At the HSE06//r2SCAN+rVV10 level, F-covered Si(111) at 11.7 F atoms/nm², starting from the clean (2×2) reconstruction with adatoms and rest atoms (1.53 nm² cell) (remark: a rebuilt layer, which a real surface needn't reach; r2SCAN+rVV10 missed its lab check on level shifts) shows a modification-induced vacuum level shift, measured against the potential deep inside the slab of 1.82 eV.